Q: What does DFT-r2SCAN give for Al4NP3 in Amm2 (at 4 GPa)?
A: The unit-cell edge length a is 3.621 Å, the b is 7.301 Å, the lattice parameter c is 10.24 Å, the calculated density is 2.637 g/cm3, the nearest-neighbor distance averaged over all atoms is 2.121 Å and the min. Al–1NN distance is 1.951 Å.